Calculated properties

At the r²SCAN level, P incorporated on the N sublattice (PN) (6-fold site) in tetragonal BaHfN$_{2}$ [P4/nmm] (1 out of 16) shows a lattice constant a of 4.147 Å, a lattice constant c of 8.624 Å, a mean distance from the doped site to its nearest neighbour of 2.423 Å and a change in volume per atom of 3.498 %.
At the SevenNet-l3i5+D3(BJ) (machine-learned potential) level, tetragonal Cd$_{2}$Hg$_{2}$ZnS$_{5}$ [I-4m2] shows a lowest optical phonon at the zone centre (negative if imaginary) of 25.01 cm⁻¹.